Zr substituting for Ti (next to 12 Mn and 4 Ti) in Ti3Mn8Ga in P3m1 (1 in 9) was studied in r2SCAN+rVV10+SOC, where its density of states within about 0.4 eV of the Fermi energy equals 1.039 states/eV per atom.

Ti substituting for V in V2Ru3 in I4/mmm (1 in 10) was studied in HISS, where its density of states within about 0.4 eV of the Fermi energy equals 0.404 states/eV per atom.

Within HISS, Cu at the Pd position (Cu_{Pd}) in ZrPd2Au in I4/mmm (substitution level 1/16) is found to have a density of states within about 0.4 eV of the Fermi energy of 0.264 states/eV per atom.

Ti at the Nb position (Ti_{Nb}) in NbV2 in Fd-3m (substitution level 1/8) was studied in HSE12, where its density of states within about 0.4 eV of the Fermi energy equals 1.055 states/eV per atom.

Within r2SCAN meta-GGA, a neutral Fe monovacancy (v_{Fe}) in ScVFe4 in F-43m (cell size N_atoms = 24) (remark: doubtful) is found to have a density of states within about 0.4 eV of the Fermi energy of 0.742 states/eV per atom, a degree of spin polarisation around E_F of -42.22 %, a total magnetic moment per cell of 21.92 Bohr magnetons and a maximum spin magnetic moment on a single atom of 2.758 Bohr magnetons.

Within MS1, Ta2Cr2MoFe in C2/m is found to have a density of states within about 0.4 eV of the Fermi energy of 0.854 states/eV per atom, a degree of spin polarisation around E_F of 16.41 % and a maximum spin magnetic moment on a single atom of 2.094 Bohr magnetons.

Vanadium at the Ti position in ordered Hf0.5Ti0.5Ir2Zn in P4/mmm (substitution level 1/4) was studied in r2SCAN meta-GGA, where its density of states within about 0.4 eV of the Fermi energy equals 0.365 states/eV per atom.

Within HSE03, CaIrO3 in Cmcm is found to have a density of states within about 0.4 eV of the Fermi energy of 0.309 states/eV per atom.

Within r2SCAN meta-GGA, Mo at the Ru position (Mo_{Ru}) in TaRuCu2 in I4/mmm (substitution level 1/9) is found to have a density of states within about 0.4 eV of the Fermi energy of 0.417 states/eV per atom.

Within optB88-vdW, Fe3Pt4Ni2 in C2/m is found to have a density of states within about 0.4 eV of the Fermi energy of 0.938 states/eV per atom, a degree of spin polarisation around E_F of -38.16 % and a maximum spin magnetic moment on a single atom of 3.084 Bohr magnetons.

Within HSEsol, MAX-phase Zr2InN is found to have a density of states within about 0.4 eV of the Fermi energy of 0.323 states/eV per atom.

Ti2Ru6B in Fm-3m was studied in LAK, where its density of states within about 0.4 eV of the Fermi energy equals 1.018 states/eV per atom.